Simulation summary

Ti2CuB2 (space group Cmmm) by PET-OMAD-S (machine-learned potential) (remark: without LO-TO splitting) → ω_max(Γ) 833 cm⁻¹
CsRbBi2S4 (space group C2), applied [100]–[010] shear of +3.6% by DFT (PBEsol) (remark: without LO-TO splitting) → ω_max(Γ) 297 cm⁻¹